Computed values

Within HSE06, BiNaO6Sn2 (space group C2/m, No. 12) is found to have an avg. NN distance at the Sn site (5 neighbors) of 2.034 angstrom.